Computed values

Mn₃Nb₂Ti in P4/mmm / PET-OMat-S (machine-learned potential) / bulk elastic modulus: 192 GPa